First-principles data

compound	symmetry	theory	maximum atomic magnetic moment μ_max [μ_B]	Js [T]	magnetic energy difference ΔE = E_other − EFM (lowest-energy other order) [meV per magnetic atom]
KTcO(PO4)	#8	DFT-r2SCAN	1.10	0.00	-124